Calculated properties

Compound; Space group; Method; Result
triclinic Co5Ni4Pt; P1; r²SCAN; "plasma energy ħω_p 5.36 eV; RMS Fermi velocity 3.73 ×10⁵ m/s; interconnect figure of merit ρλ 10.1 ×10⁻¹⁶ Ω m²; plasma frequency along the direction where it is lowest 5.13 eV; maximum plasma frequency 5.55 eV; ρλ product along the best axis 9.37 ×10⁻¹⁶ Ω m²"
trigonal CsNaNbF6; P-31c; HSE06; calculated band-gap energy 2.41 eV
triclinic C16H15NO3S; P-1; r2SCAN+rVV10 shifted to the HSE06 gap; "static refractive index n(0) 1.80; ion-clamped dielectric constant 3.25; RI at 589 nm 1.86; long-wavelength birefringence 0.181; birefringence value (Δn) at λ = 589 nm 0.202; Abbe number (νd) 20"
tetragonal Hf3Si2; P4/mbm; r²SCAN; "mean Bader atomic volume of hafnium 15.9 Å³; mean Bader atomic volume of silicon 20.9 Å³"
hexagonal Ti2NbB6; P6/mmm; r²SCAN; ρλ along the worst axis 9.95 ×10⁻¹⁶ Ω m²
trigonal CsCrVCl6; P312; r2SCAN+U+rVV10; "zz component of the Cl electric-field-gradient tensor in its principal axis system -9.77 ×10²¹ V/m²; EFG asymmetry parameter η at the Cl site 0.97; magnitude of the Cl quadrupole coupling constant 19.3 MHz; highest Cl NQR frequency 11.1 MHz"
tetragonal Ni6IrPd; P4/mmm; r²SCAN; g(EF) 1.13 per eV per atom
monoclinic Cu2CdGeTe2Se2; C2; r2SCAN+rVV10 shifted to the HSE06 gap; "static refractive index n(0) 3.33; ion-clamped dielectric constant 11.1; RI at 589 nm 3.36; long-wavelength birefringence 0.228; birefringence value (Δn) at λ = 589 nm 0.581; threshold energy for direct absorption of 1 per micrometer 0.85 eV"